Simulation summary

hexagonal Hf(101̄0)/tetragonal Co₂B(101) stack | r2SCAN+rVV10 | ideal work of separation (W_sep): 5.15 J m-2 | minimum atom–atom distance between film and substrate: 2.31 Å | Φ(Hf) − Φ(Co₂B): -0.569 eV
hexagonal ZrB₂(101̄1)/rhombohedral Bi₄Te₃(101̄1) stack | r2SCAN+rVV10 (remark: this method failed a lab check: work of separation) | ideal work of separation (W_sep): 1.67 J m-2
monoclinic As₂Te₃(001)/orthorhombic SnS(100) stack | r2SCAN+rVV10 | ideal work of separation (W_sep): 0.335 J m-2 | minimum atom–atom distance between film and substrate: 3.27 Å | dipole potential step across the interface: 0.231 eV
tetragonal CuAlSe₂(110)/cubic AlAs(110) stack | r2SCAN+rVV10 | ideal work of separation (W_sep): 1.51 J m-2 | minimum atom–atom distance between film and substrate: 2.34 Å | dipole potential step across the interface: 0.0949 eV
fcc Cu(111)/NaCl-type TbTe(100) stack | r2SCAN+rVV10 | ideal work of separation (W_sep): 1.64 J m-2 | minimum atom–atom distance between film and substrate: 2.74 Å | Φ(Cu) − Φ(TbTe): 1.55 eV
body-centered cubic Li(110)/orthorhombic CaAg(010) stack, fit 4 | r2SCAN+rVV10 | ideal work of separation (W_sep): 0.884 J m-2 | minimum atom–atom distance between film and substrate: 2.86 Å | Φ(Li) − Φ(CaAg): 0.469 eV
anosovite-type Ta₃N₅(110)/orthorhombic AlInN₂(010) [wurtzite (10-10)] stack | r2SCAN+rVV10 | ideal work of separation (W_sep): 2.63 J m-2 | minimum atom–atom distance between film and substrate: 2.13 Å | dipole potential step across the interface: 0.619 eV
orthorhombic BaCeO₃(001)/tetragonal InGaSb₂(100) [zincblende (110)] stack, fit 3 | r2SCAN+rVV10 | ideal work of separation (W_sep): 1.18 J m-2 | minimum atom–atom distance between film and substrate: 1.88 Å | dipole potential step across the interface: -1.88 eV
face-centered cubic Au(111)/orthorhombic SrZnO₂(001) stack | r2SCAN+rVV10 (remark: this method failed a lab check: work of separation) | ideal work of separation (W_sep): 1.12 J m-2
hexagonal Ti(0001)/orthorhombic SrCaGe(101) stack, fit 2 | r2SCAN+rVV10 (remark: this method failed a lab check: work of separation) | ideal work of separation (W_sep): 2.13 J m-2
TiO₂(101) [P4₂/mnm]/monoclinic MgV₂O₆(001) stack | r2SCAN+rVV10 | ideal work of separation (W_sep): 1.10 J m-2 | minimum atom–atom distance between film and substrate: 1.76 Å | dipole potential step across the interface: 1.20 eV
NaCl-type PaAs(100)/orthorhombic perovskite BaTiO₃(100) stack | r2SCAN+rVV10 (remark: this method failed a lab check: work of separation) | ideal work of separation (W_sep): 2.46 J m-2
face-centered cubic Rh(110)/tetragonal MoO₂(100) stack | r2SCAN+rVV10 | ideal work of separation (W_sep): 2.33 J m-2 | minimum atom–atom distance between film and substrate: 1.95 Å | Φ(Rh) − Φ(MoO₂): -1.74 eV
Pm-3m CsPbF3(110) on P212121 Ag2GeO3(001) | r2SCAN+rVV10 | ideal work of separation (W_sep): 0.871 J m-2 | minimum atom–atom distance between film and substrate: 2.16 Å | dipole potential step across the interface: -1.51 eV
I4/mmm In(110) on Pm-3n Nb3Sn(100) | r2SCAN+rVV10 | ideal work of separation (W_sep): 2.53 J m-2 | minimum atom–atom distance between film and substrate: 2.84 Å | Φ(In) − Φ(Nb₃Sn): 0.406 eV
tetragonal Ta₅Si₃(110)/β-TeO₃(011̄2) stack | r2SCAN+rVV10 (remark: this method failed a lab check: work of separation) | ideal work of separation (W_sep): 4.24 J m-2
B2 PrHg(110)/body-centered cubic Mo(110) stack | r2SCAN+rVV10 | ideal work of separation (W_sep): 2.95 J m-2 | minimum atom–atom distance between film and substrate: 2.79 Å | Φ(PrHg) − Φ(Mo): -1.29 eV
hexagonal Ti(0001)/trigonal Ge₂Sb₂Te₅(0001) stack | r2SCAN+rVV10 (remark: this method failed a lab check: work of separation) | ideal work of separation (W_sep): 2.32 J m-2
D03 Fe₃Si(110)/cubic TaIr₃(110) stack | r2SCAN+rVV10 | ideal work of separation (W_sep): 5.14 J m-2 | minimum atom–atom distance between film and substrate: 2.51 Å | Φ(Fe₃Si) − Φ(TaIr₃): 0.298 eV
Fm-3m ZrO2(111) on Fm-3m PbSe(100) | r2SCAN+rVV10 | ideal work of separation (W_sep): 0.469 J m-2 | minimum atom–atom distance between film and substrate: 2.60 Å | dipole potential step across the interface: 0.311 eV
Fm-3m TiN(100) on F-43m YNiSb(100) | r2SCAN+rVV10 (remark: this method failed a lab check: work of separation) | ideal work of separation (W_sep): 1.50 J m-2
rhombohedral AlF₃(0001)/rhombohedral Al₂O₃(0001) stack, fit 2 | r2SCAN+rVV10 | ideal work of separation (W_sep): 1.03 J m-2 | minimum atom–atom distance between film and substrate: 1.77 Å | dipole potential step across the interface: 1.05 eV
orthorhombic ScGe₂(010)/tetragonal FePt(001) stack | r2SCAN+rVV10 | ideal work of separation (W_sep): 4.33 J m-2 | minimum atom–atom distance between film and substrate: 2.62 Å | Φ(ScGe₂) − Φ(FePt): 0.599 eV
Ba(110) coating on V-terminated V₂AlC(0001) (211 MAX type) | r2SCAN+rVV10 | separation work: 1.93 J m-2 | work of adhesion (lesser of the work of separation and twice the metal surface energy): 0.798 J m-2 | equilibrium wetting angle θ_eq: 0 deg | interfacial distance: 2.90 Å
Pnma CaZrO3(001) on F-43m TiCoSb(110) | r2SCAN+rVV10 | ideal work of separation (W_sep): 2.29 J m-2 | minimum atom–atom distance between film and substrate: 1.87 Å | dipole potential step across the interface: -1.40 eV
orthorhombic SiSe₂(010)/cubic ZrO₂(110) stack | r2SCAN+rVV10 | ideal work of separation (W_sep): 0.328 J m-2 | minimum atom–atom distance between film and substrate: 2.87 Å | dipole potential step across the interface: -0.416 eV
CuPd(110) coating on Mo₂N(001) (anti-anatase type) | r2SCAN+rVV10 | separation work: 3.41 J m-2 | work of adhesion (lesser of the work of separation and twice the metal surface energy): 3.41 J m-2 | equilibrium wetting angle θ_eq: 41.6 deg | interfacial distance: 2.22 Å
tetragonal Cu₂S(102)/hexagonal CdS(101̄0) stack | r2SCAN+rVV10 | ideal work of separation (W_sep): 0.725 J m-2 | minimum atom–atom distance between film and substrate: 2.28 Å | dipole potential step across the interface: -0.0606 eV
rutile-type RuO₂(110)/orthorhombic PtSi(101) stack | r2SCAN+rVV10 | ideal work of separation (W_sep): 2.31 J m-2 | minimum atom–atom distance between film and substrate: 1.67 Å | Φ(RuO₂) − Φ(PtSi): 0.734 eV
hexagonal C(0001)/cubic Rb₂Te(111) stack | r2SCAN+rVV10 (remark: this method failed a lab check: work of separation) | ideal work of separation (W_sep): 0.228 J m-2
cubic Co₃O₄(100)/cubic Ge(100) stack | r2SCAN+rVV10 | ideal work of separation (W_sep): 2.28 J m-2 | minimum atom–atom distance between film and substrate: 1.85 Å | dipole potential step across the interface: 1.32 eV
Fm-3m SnTe(110) on I41/amd YPO4(100) | r2SCAN+rVV10 | ideal work of separation (W_sep): 0.686 J m-2 | minimum atom–atom distance between film and substrate: 2.36 Å | dipole potential step across the interface: 0.118 eV